First-principles data

When the gas-phase reaction MgCp(vinyl) → MgCp + vinyl is calculated with a collision-limit estimate on r²SCAN-D4//PBE0-D3(BJ) (remark: not checked against measurements), the log10 of an upper bound on the high-pressure rate constant in s⁻¹ (200 °C) is -12.6, the log10 of an upper bound on the high-pressure rate constant in s⁻¹ (300 °C) is -7.3 and the log10 of an upper bound on the high-pressure rate constant in s⁻¹ (400 °C) is -3.6. When the gas-phase reaction W(CO)5(NH3) → W(CO)5 + NH3 is calculated with a collision-limit estimate on CCSD(T)//PBE0-D3(BJ) (remark: not checked against measurements), the log10 of an upper bound on the high-pressure rate constant in s⁻¹ (200 °C) is 2.4, the log10 of an upper bound on the high-pressure rate constant in s⁻¹ (300 °C) is 5.1 and the log10 of an upper bound on the high-pressure rate constant in s⁻¹ (400 °C) is 6.9. We ran a collision-limit estimate on ωB97M-V//PBE0-D3(BJ) on the gas-phase reaction ScCp3 → ScCp2 + Cp (remark: not checked against measurements) and found that its log10 of an upper bound on the high-pressure rate constant in s⁻¹ (200 °C) is -11.0, its log10 of an upper bound on the high-pressure rate constant in s⁻¹ (300 °C) is -5.5 and its log10 of an upper bound on the high-pressure rate constant in s⁻¹ (400 °C) is -1.6. We ran a collision-limit estimate on ωB97M-V//PBE0-D3(BJ) on the gas-phase reaction WF5(OiPr) → WF5 + OiPr (remark: not checked against measurements; unsure, as CCSD(T) disagrees) and found that its log10 of an upper bound on the high-pressure rate constant in s⁻¹ (200 °C) is -21.1, its log10 of an upper bound on the high-pressure rate constant in s⁻¹ (300 °C) is -13.9 and its log10 of an upper bound on the high-pressure rate constant in s⁻¹ (400 °C) is -8.8. We ran a collision-limit estimate on r²SCAN-D4//PBE0-D3(BJ) on the gas-phase reaction ReI → Re + I (remark: not checked against measurements; a ground state's spin is unsure) and found that its log10 of an upper bound on the high-pressure rate constant in s⁻¹ (200 °C) is -12.9, its log10 of an upper bound on the high-pressure rate constant in s⁻¹ (300 °C) is -8.3 and its log10 of an upper bound on the high-pressure rate constant in s⁻¹ (400 °C) is -5.0. We ran a collision-limit estimate on ωB97M(2)//PBE0-D3(BJ) on the gas-phase reaction AlCl2(OEt) → AlCl2 + OEt (remark: not checked against measurements) and found that its log10 of an upper bound on the high-pressure rate constant in s⁻¹ (200 °C) is -32.8, its log10 of an upper bound on the high-pressure rate constant in s⁻¹ (300 °C) is -23.7 and its log10 of an upper bound on the high-pressure rate constant in s⁻¹ (400 °C) is -17.3. We ran a collision-limit estimate on r²SCAN-D4//PBE0-D3(BJ) on the gas-phase reaction PtCl2(PMe3)2 → PtCl2(PMe3) + PMe3 (remark: not checked against measurements) and found that its log10 of an upper bound on the high-pressure rate constant in s⁻¹ (200 °C) is -3.2, its log10 of an upper bound on the high-pressure rate constant in s⁻¹ (300 °C) is 0.8 and its log10 of an upper bound on the high-pressure rate constant in s⁻¹ (400 °C) is 3.5. We ran a collision-limit estimate on ωB97M-V//PBE0-D3(BJ) on the gas-phase reaction Si(NEtMe)(OMe)3 → Si(OMe)3 + NEtMe (remark: not checked against measurements) and found that its log10 of an upper bound on the high-pressure rate constant in s⁻¹ (200 °C) is -27.4, its log10 of an upper bound on the high-pressure rate constant in s⁻¹ (300 °C) is -19.1 and its log10 of an upper bound on the high-pressure rate constant in s⁻¹ (400 °C) is -13.2.